WGeSi (I4mm, tetragonal) | DFT-r2SCAN | near-Fermi-level density of states (DOS, window half-width ≈ 0.4 eV) 0.150 states/eV per atom
ZrTiNi8As4 (Cmmm) | DFT-PBE | near-Fermi-level density of states (DOS, window half-width ≈ 0.4 eV) 0.768 states/eV per atom
In$_4$Ga$_2$As$_3$Sb$_3$ (Cm, monoclinic) | PBE+D3(BJ) | near-Fermi-level density of states (DOS, window half-width ≈ 0.4 eV) 0.078 states/eV per atom
Hf4C3N (R-3m), S substituting for C (site 2 of 2), 1 in 12 | DFT-PBEsol | near-Fermi-level density of states (DOS, window half-width ≈ 0.4 eV) 0.206 states/eV per atom
ZrCuSiAs (P4/nmm, tetragonal), neutral interstitial arsenic (As$_{i}$), 32 atoms per supercell | rev-vdW-DF2 | near-Fermi-level density of states (DOS, window half-width ≈ 0.4 eV) 0.321 states/eV per atom
ThGaSi (I$\bar{4}$m2, tetragonal) | DFT-PBEsol | near-Fermi-level density of states (DOS, window half-width ≈ 0.4 eV) 0.666 states/eV per atom
Li2CSe3 (P63/mcm), neutral Se vacancy, 36-atom cell | DFT-r2SCAN | near-Fermi-level density of states (DOS, window half-width ≈ 0.4 eV) 0.104 states/eV per atom
cubic Laves phase HfNi$_2$ | vdW-DF-cx | near-Fermi-level density of states (DOS, window half-width ≈ 0.4 eV) 0.758 states/eV per atom